First-principles data

formula & symmetry & functional & result \\
\hline
Hf2Se3S & Pmn21 & r²SCAN+rVV10 & intralayer electron effective mass 0.47 m₀; electron DOS mass mde 2.3 m₀; NC (300 K) 8.6e+19 per cm³; spacing of the two lowest CBs 0.00 eV; mh* 0.39 m₀; in-plane mh* 0.28 m₀ \\
NiPt₂Se₆ & #12 & r²SCAN+rVV10 & average atomic basin volume of nickel from Bader analysis 10.5 Å³; average atomic basin volume of platinum from Bader analysis 17.4 Å³; average atomic basin volume of selenium from Bader analysis 24.9 Å³ \\
Tl2MnBr3F & Immm & r²SCAN+U+rVV10 shifted to the HSE06 gap & n(0) 2.15; high-frequency dielectric constant 4.62; n(589 nm) 2.25; Δn(λ → ∞) 0.096; birefringence (λ = 589 nm) 0.102; V-number 15 \\
NbVPt₁₄ & #123 & r2SCAN & theoretical band gap in the presence of spin-orbit coupling 0.00 eV \\
K₄SmHo₃Se₈ & #166 & r²SCAN+rVV10 & VB1–VB2 splitting 0.00 eV \\
C4H9Li2MoNO9 & C2/m & r²SCAN+U+rVV10 shifted to the HSE06 gap & index of refraction at 589 nm along a principal axis tilted 22° from a 1.70; b-axis refractive index at 589 nm 1.79; index of refraction at 589 nm for light polarized 16° from the c-axis 1.80 \\
K₂NaP & #194 & r²SCAN+rVV10 shifted to the HSE06 gap & refractive index for 589 nm light polarised normal to the c axis 2.89; refractive index for 589 nm light polarised parallel to the c-axis 2.98 \\
Zr6O2N & Pnnm & r2SCAN & number of electrons in occupied 4d states per Zr atom 2.8; centre of gravity of the occupied Zr 4d states with respect to the Fermi energy -1.86 eV; number of electrons in occupied 2p states per O atom 4.8; centre of gravity of the occupied O 2p states with respect to the Fermi energy -6.77 eV; number of electrons in occupied 2p states per N atom 4.1; centre of gravity of the occupied N 2p states with respect to the Fermi energy -4.89 eV \\
Rb₂CdSnCl₆ & #148 & r²SCAN+rVV10 & theoretical lowest direct bandgap 3.05 eV; theoretical band gap in the presence of spin-orbit coupling 2.41 eV \\
Cu₂AsS₄ & #121 & r2SCAN & shortest As–S bond length 2.21 Å; shortest Cu–S bond length 2.26 Å \\
CaAu₂InAl & #129 & r2SCAN & theoretical band gap in the presence of spin-orbit coupling 0.00 eV \\
NaV2Br6 & C2/m & r²SCAN+U+rVV10 & intraband plasma frequency 0.44 eV; √⟨v_F²⟩ 0.81 ×10⁵ m/s; resistivity–mean free path product (ρλ) 225 ×10⁻¹⁶ Ω m²; ωp,min 0.23 eV; maximum Drude plasma frequency 0.58 eV; best-axis ρλ 139 ×10⁻¹⁶ Ω m² \\
SrNi₄C & #191 & r2SCAN & bulk resistivity times mean free path along the axis where the product is largest 32.6 ×10⁻¹⁶ Ω m² \\
Pb₂HgI₄ & #166 & r²SCAN+rVV10 & effective mass of holes in the a–b plane 0.95 m₀; hole mass parallel to the c-axis 1.5 m₀ \\
LiBaB9O15 & R3c & r2SCAN & electron band mass 0.64 m₀ \\
Fe2CoInN & P4/mmm & r2SCAN & shortest Fe–N bond length 1.93 Å; shortest Co–N bond length 1.96 Å; shortest Co–In bond length 2.72 Å \\